{"compound": "substrate-free Hf₀.₅Zr₀.₅O₂ film 6 cation layers thick, cut parallel to the (100) plane of the monoclinic P21/c crystal", "system": "Hf and Zr in alternate planes, with 3 H2O taken up on each face per 27 Å² cell", "method": "r²SCAN+rVV10", "remark": "not checked against measurements; some molecules are loosely bound and turn easily; sensitive to the arrangement of H; the k-mesh can miss a band edge", "ionisation energy (mean of both faces) [eV]": 6.53, "electron affinity (mean of both faces) [eV]": 2.11, "theoretical band gap (counting any surface states) [eV]": 4.42}